crystal & symmetry & case & theory & (+1/-1) CTL above the VBM [eV] & (+1/-1) CTL below the CBM [eV] \\
\hline
Zn4TeSe3 & R3m & interstitial H & HSE06 hybrid DFT & 0.90 & 0.62 \\